First-principles data

r2SCAN+rVV10 run on 1T-HfS2 [P-3m1], Bi on Hf's site finished: distance between Bi and its nearest neighbor S in the -1 charge state = 2.71 Å, off-centre displacement of the Bi atom at charge -1 = 0.02 Å
RPBE ΔSCF on r2SCAN+rVV10 geometries run on bare Ta(110), C atom (in C5H12AlO; bonded to 3 H and Al) of reacted AlMe2(OiPr) (split into C5H12AlO (on Ta) and H (on Ta)), coverage 0.81 per nm² (remark: its lab check passed, but had no case like this; other products may be lower; a charge-transfer final state, so the main line may lie higher) finished: C 1s binding energy (referenced to the Fermi level, calibrated to one measured line) = 283.81 eV
rev-vdW-DF2 run on reaction Zr(C2H5)Cp2Cl* + H* → ZrCp2Cl* + C2H6* on Al-terminated D023-ZrAl3(110) (remark: this method puts whole depositions too far uphill) finished: reaction energy at infinite separation of the adsorbed species = -0.88 eV
HSE06 (partly with r2SCAN force constants) + T-matrix and Boltzmann transport run on β-gallium oxide, Ni_Ga center, octahedral Ga site, +1 charge state, free-carrier scattering neglected, defect concentration 1×10²⁰ cm⁻³, directionally averaged (remark: the same calculation in r2SCAN missed its lab check on dopants that give free carriers; the defect's scattering is probably a little low; the change in the bonds probably reaches beyond the atoms calculated) finished: phonon thermal conductivity at 200 K = 24.9 W m-1 K-1, phonon thermal conductivity at 400 K = 11.2 W m-1 K-1, phonon thermal conductivity at 600 K = 7.33 W m-1 K-1
LAK on r2SCAN geometries run on Ge-doped BP (F-43m, 6.7×10²⁰ cm⁻³, 1.56% of P sites substituted), periodic dopants in the neutral charge state, lattice vectors of the r2SCAN-relaxed undoped host, spin-orbit effects omitted (remark: not checked against measurements) finished: band velocity renormalization v/v_undoped at the Fermi surface (corrected for Brillouin-zone folding) = 0.93, spectral weight retained by the unfolded band at E_F = 81 %, Ge character of the band at the Fermi surface = 6.2 %, host band weight on the substitution site before doping (at the Fermi surface) = 0.9 %
binary-encounter-Bethe (BEB) theory on Hartree-Fock orbitals with an ωB97M-V threshold run on gaseous PdF(acac), name: (acetylacetonato)fluoropalladium (remark: not checked against measurements) finished: total electron-impact ionization cross section at the peak = 18.4 Å², electron energy E_max at peak ionization cross section = 92 eV
harmonic transition-state theory on optB88-vdW//rev-vdW-DF2 run on reaction SiH3N(CH3)2* → N(CH3)2* + SiH3* on Si-terminated PtSi(011) (axes b < a < c) precovered with 15.8 Si per nm², cell cross-section 1.58 nm^2 (remark: the same calculation in rev-vdW-DF2 missed its lab check on clean surfaces' barriers; the surface itself rearranges; the search may have missed a lower arrangement of the layer; DFT didn't follow the whole path; may be too fast, as any rise to the separated fragments isn't counted) finished: log₁₀ of the forward rate constant k_f (s⁻¹) at 200 °C = 9.1, log₁₀ of the forward rate constant k_f (s⁻¹) at 300 °C = 9.6, log₁₀ of the forward rate constant k_f (s⁻¹) at 400 °C = 10.0, log10 of the reaction probability per incident gas molecule at 300 °C = 0.0
r2SCAN on r2SCAN+rVV10 geometries run on HfO₂(1̄11) (monoclinic, clean surface), O atom (in C2F3O2; bonded to C, and to Hf of the surface; one of 2 alike) of reacted CF3COOH (split into C2F3O2 (on Hf) and H (on O)), adsorbate coverage of 0.76 per nm² (remark: other products may be lower) finished: Bader atomic charge q(O) in the electronic ground state = -1.22 e, Bader charge on O in the core-hole state, including the charge of the hole = -0.71 e, core-hole-induced increase in the adsorbate's Bader electron count (overestimates CT) = 0.21, initial-state O 1s CLS range over like atoms (max − min) = 0.08 eV
r2SCAN+rVV10 run on α-cristobalite SiO2(101) with 4.9 single silanols per nm², band of the Si-O stretch of OH bonded to Hf and Si (one mode per cell) at the reacting site after the step O-HfBr3* + H2S → O-HfBr2(SH)* + HBr (earlier: HfBr4 binds at O-H and loses Br as HBr), 1.6 nm² cell (remark: not checked against measurements; the product may have lower forms) finished: per-cell infrared absorption intensity for light polarized normal to the surface = 62 km/mol
LAK on r2SCAN geometries run on amorphous oxide of In and Ga in the atomic ratio 1:2, O atom (bonded to 2 In and 1 Ga; 3.81 Å from the defect) at interstitial H (charge -1; as a hydroxyl; nearest metals Ga at 2.3 Å, Ga at 2.5 Å, In at 2.5 Å, Ga at 2.9 Å and In at 3.0 Å) (remark: such values missed their lab check; a learned potential made the glass; metals trap two of the electrons, and in HSE06 such forms are almost never as stable as charge +1; includes a lasting rearrangement of the glass) finished: ¹⁷O quadrupolar coupling constant C_Q = 3.39 MHz
PBEsol on rescaled r2SCAN geometries run on PtAl₂ (platinum dialuminide) [Fm3̄m], B bound to the Pt vacancy, B adjacent to 8 Al, counting the cost of creating the vacancy, α-rhombohedral boron as B source, pure Pt as sink for the removed atom (remark: not checked against measurements) finished: energy of solution ΔE_sol (ZPE not included) = 2.58 eV
RPBE//r2SCAN+rVV10 run on clean (101̄0) surface of GaN, reaction Al(CH3)3(g) → Al(CH3)2* + CH3* (dissociative adsorption; Al(CH3)2 goes to the N atom and CH3 to the Ga atom) at two top atoms that face each other across a trough (bare Ga and bare N), periodic surface cell, 1.32 nm² (remark: r2SCAN+rVV10 missed its lab check on barriers) finished: E_a from the adsorbed state = 0.00 eV, energy of the transition state above the separated reactants = -0.62 eV, backward reaction barrier = 0.50 eV
PBEsol run on SrZrO₃ in the perovskite structure with 1 Al and 1 F substituting for Zr and O, respectively, per 8 f.u., stress-free P1 cell, most stable ordering found, pseudocubic frame with a ≤ b ≤ c, single-domain state at 0 K, strain held fixed (remark: not checked against measurements; the cell is polar, so this may be a frozen ferroelectric's response) finished: effective dielectric constant along the c axis over a ±1 MV/cm field range = 39.7, polarization change ΔP from 0 to 1 MV/cm along the stiffer of the ±c directions = 3.42 μC/cm², volumetric energy density stored at a c-axis bias of 1 MV/cm of the stiffer polarity = 1.70 J/cm³, polarization change ΔP from 0 to 1 MV/cm along the softer of the ±c directions = 3.43 μC/cm², U_stored (E = 1 MV/cm, E ∥ c, softer polarity) = 1.71 J/cm³
r2SCAN run on interstitial C at the coincidence interface of Si-terminated CoSi2(111) with bcc Ta(110), 1 solute per 1.22 nm², 5:8 surface unit cell match, twist angle 24.7°, Ta strain 0.5% and -1.5% (remark: not checked against measurements; an idealized interface, with no sites tried inside the Ta; it's nearly two separate defects in one place) finished: segregation energy from its most stable form, which pushes one Co off its site into an interstice, in bulk CoSi2 (negative if bound) (most stable site) = -3.02 eV
collision-limit rate theory on PBE0-D3(BJ)//ωB97X-D3(BJ) run on gas-phase ligand exchange NiH(tmeda)Cl + AlH3 → NiH2(tmeda) + AlH2Cl, tmeda: tetramethylethylenediamine (remark: not checked against measurements; no saddle was found, and the real rate may be far lower; a ground state's spin is unsure; needs a change of spin, so may be far slower; the pair may be trapped as a complex) finished: decadic logarithm of an upper limit on the high-pressure rate constant k_∞ (cm³ molecule⁻¹ s⁻¹) on the triplet potential energy surface at 100 °C = -9.4, decadic logarithm of an upper limit on the high-pressure rate constant k_∞ (cm³ molecule⁻¹ s⁻¹) on the triplet potential energy surface at 200 °C = -9.4, decadic logarithm of an upper limit on the high-pressure rate constant k_∞ (cm³ molecule⁻¹ s⁻¹) on the triplet potential energy surface at 300 °C = -9.4, decadic logarithm of an upper limit on the high-pressure rate constant k_∞ (cm³ molecule⁻¹ s⁻¹) on the triplet potential energy surface at 400 °C = -9.4
HISS run on V_As near the Al₂O₃/In₀.₅Ga₀.₅As(110) interface, IF 1, upper (110) In₀.₅Ga₀.₅As face against Al₂O₃, depth 3.1 Å in In₀.₅Ga₀.₅As, NN: 2 Ga, 2 In (remark: one site in one model; includes a wider rearrangement of the stack; not converged with the cell's size; the same calculation in HSE06 missed its lab check) finished: effective electron correlation energy, U_eff, of the defect in charge state +1 = 0.85 eV, effective electron correlation energy, U_eff, of the defect in charge state 0 = 0.05 eV, effective electron correlation energy, U_eff, of the defect in charge state -1 = 0.59 eV, effective electron correlation energy, U_eff, of the defect in charge state -2 = -0.13 eV
r2SCAN+rVV10 run on Si(100)-(2×1), with one H on each dimer atom, etch step (*Si)2(*SiH)SiI + I2(g) → (*Si)(*SiH)SiI2 + *SiI (I2 breaking the Si-Si back bond), 1.18 nm² cell finished: ΔZPE‡ (relative to the adsorbed state) = 0.01 eV, zero-point energy correction to the TS energy with respect to the isolated reactants = 0.00 eV, ZPE correction to E_ads (before reaction) = -0.01 eV, zero-point vibrational energy (ZPVE) contribution to the reaction energy from isolated reactants to product = 0.00 eV
HSE06 on r2SCAN geometries run on an extra Ni atom in phosphosilicate glass with one P to eight Si, charge +1, Fermi level at mid-gap, mean over cells' lowest sites (remark: not checked against measurements; the glass is a bond-switching model) finished: insertion energy relative to an isolated Ni atom = -2.60 eV
rev-vdW-DF2 run on the reaction Co(acac)3* → Co(CH3C(O)CHC(CH2)O)(acac)2* + H* on Si-terminated CoSi2(111) precovered with 2.0 acac per nm², 1.49 nm² cell, acac: acetylacetonate finished: d(C–H) at the transition state for the bond being cleaved = 1.57 Å, modulus of the imaginary harmonic frequency of the transition structure on a rigid slab = 1277 cm-1, transition-state net Bader charge of the adsorbate = -0.47 e, zero-point energy correction to the forward activation energy = -0.18 eV
LC-ωPBE-D3(BJ)/SMD//B3LYP-D4 run on the aqueous oxidation of the Ge-Ge bond of Ge(GeH3)3-GeH3 (a cluster model of germanium) by H2O2 with F⁻, 3 further explicit waters, etchant at 1 mol/L, its parts already together, one-step oxidation (remark: this method missed its lab check; the change with temperature is unreliable; ωB97M-V's barriers for Ge and SiGe are far above those from measured etch rates) finished: log10 of the Eyring rate constant per bond (s⁻¹) at 80 °C and 1 M preassociated etchant = -16.2
r2SCAN run on CuAu [P4/mmm], cleavage on the (001) plane, L10 structure, cut between atomic planes 1.79 Å apart, with Cu outermost on one side and Au on the other finished: unrelaxed separation energy at an opening displacement of 1.4 Å = 2.005 J/m2, unrelaxed separation energy at an opening displacement of 1.9 Å = 2.408 J/m2, unrelaxed separation energy at an opening displacement of 2.6 Å = 2.686 J/m2, unrelaxed separation energy at an opening displacement of 3.6 Å = 2.818 J/m2, unrelaxed W_sep at large separation = 2.860 J/m2
r2SCAN+rVV10 run on polar Pca2_1 Hf₀.₅Zr₀.₅O₂(001) slab between the N faces of two MoN(0001) electrodes shorted together, single-domain ordered-alloy film of 8 cation layers, abrupt interfaces, NiAs-type MoN coherently strained to the film, cubic fluorite as the polarization reference (remark: the same calculation in HSE06 missed its lab check; the electrode is strained by up to 8.1%; an electrode reconstructed) finished: p-type Schottky barrier with polarisation pointing towards the interface = 1.44 eV
r2SCAN ΔSCF on r2SCAN+rVV10 geometries run on Cu₂O(111) (clean surface), surface Cu atom (bonded to O; 0.9 Å below the adsorbate-free surface's top heavy atom; one of 4 alike) beside reacted GaMe3 (split into C2H6Ga (on O) and CH3O (with O from the slab, with no bond to the surface)), adsorbate coverage of 0.81 per nm² (remark: its lab check passed, but had no case like this; another termination may be more stable; the surface is metastable, as it has a lower form; includes a rearrangement of the slab; other products may be lower; less sure for a transition metal in a compound) finished: ΔBE(Cu 2p3/2) vs. the substrate peak = 0.02 eV, initial-state component of the Cu 2p3/2 binding energy shift with respect to the substrate line = -0.02 eV, final-state (screening) contribution to the Cu 2p3/2 binding energy shift from the substrate line = 0.04 eV
r2SCAN+rVV10 run on a free-standing (-111) film of 6 cation layers cut from monoclinic (P21/c) Hf0.5Zr0.5O2, Hf and Zr in alternate planes, with 2 H2O taken up on each face, doped with 1 La for Hf and 1 interstitial H per 44 Å² cell, dopants in the outermost cation layer at the face with the higher vacuum level before doping (remark: not checked against measurements) finished: ΔE_sol (host + hexagonal La₂O₃ + H₂O → doped host + monoclinic HfO₂) = -0.695 eV per La